compound  space group  system  method  result
Y4Ag2GaAl intermetallic  R-3m  (0001) face, Ag termination above Y  r2SCAN meta-GGA  work function 3.34 eV
rubidium yttrium scandium telluride Rb2YScTe4  P2/m  Y-site Zr (Zr(Y)), defect formation energy minimized over growth conditions  r2SCAN+rVV10 with HSE06 band edges  formation energy in the +1 charge state with the Fermi level at the valence band maximum -0.93 eV; formation energy in the 0 charge state with the Fermi level at the valence band maximum 0.27 eV; formation energy in the -1 charge state with the Fermi level at the valence band maximum 1.93 eV; formation energy in the -2 charge state with the Fermi level at the valence band maximum 3.93 eV